Computed values

* monoclinic HfO2 in P21/c, Ca on Hf's site next to interstitial F, net spin 0 μB at charge -1 and 1 μB at charge -2: DD-r2SCAN (remark: the same atoms are lower as another defect; a lower electronic state was found; it has rearranged away from the named sites; one charge is never the lowest (negative U); such values missed their lab check) Franck–Condon shift dFC in charge state -1, from the geometry of charge state -2 2.91 eV, mean number of phonons emitted (Huang–Rhys factor) on relaxing in charge state -1 from the charge -2 geometry 52, 1D effective phonon energy ħΩ, charge -1, -1/-2 CCD 54 meV, 1D effective phonon energy ħΩ, charge -2, -1/-2 CCD 34 meV